Relaxed structures from a DFT study of the gas-phase insertion ReCl5 + SiCl2 → Re(SiCl3)Cl4

They can include metastable forms and fragments. Learned potentials proposed many of the starting structures.

A free molecule (7 Cl, 1 Re and 1 Si atoms, triplet), relaxed in ωB97X-D3(BJ):
9
pbc="F F F"
Re -0.367 -0.652 -0.739
Cl -0.183 -0.118 -2.857
Cl 1.735 -1.565 -0.715
Cl -2.324 0.526 -0.543
Cl -1.348 -2.602 -0.213
Cl 2.512 1.251 1.065
Si 0.538 0.977 0.815
Cl -0.363 2.733 1.188
Cl -0.198 -0.55 1.999

A free molecule (7 Cl, 1 Re and 1 Si atoms, singlet), relaxed in ωB97X-D3(BJ):
9
pbc="F F F"
Re 0.645 0.205 -0.797
Cl 0.839 -2.067 -1.016
Cl -0.234 0.35 -2.8
Cl 2.853 0.493 -0.519
Cl 0.177 2.413 -0.401
Cl -2.3 1.094 1.578
Si -0.984 -0.272 0.918
Cl -1.83 -2.079 1.14
Cl 0.835 -0.137 1.898

The reactants' complex (7 Cl, 1 Re and 1 Si atoms, triplet), relaxed in ωB97X-D3(BJ):
9
pbc="F F F"
Re 0.043 -1.01 -0.187
Cl 0.129 0.523 1.741
Cl 0.294 -2.798 1.119
Cl 2.242 -0.511 -0.332
Cl -0.043 -2.221 -2.056
Cl -2.178 -0.826 0.09
Cl -0.981 3.443 0.728
Si 0.712 2.306 0.337
Cl -0.218 1.095 -1.441
